| formula | space group | case | theory | remark | result |
|---|---|---|---|---|---|
| Ag2WS4 | I-42m | - | LDA | - | enthalpy of formation -0.37 eV/atom |
| Ca3Sc2O6 | I4/mmm, tetragonal | under an applied pressure of 6 GPa | r²SCAN | without LO-TO splitting | top zone-centre optical mode 752 1/cm |
| YAu2Zn3 | P6/mmm, hexagonal | - | SevenNet-l3i5 (machine-learned potential) | - | atomic volume 18.7 Å^3/atom |
| TiRhZn | P-3m1, trigonal | - | MACE-MPA-0 (machine-learned potential) | - | elastic stiffness c44 28.97 GPa; isotropic Poisson ratio (VRH) 0.385; speed of sound (longitudinal, polycrystalline) 5.025 km/s; transverse elastic wave velocity in the polycrystal 2.175 km/s; θD from elastic constants 298.6 K |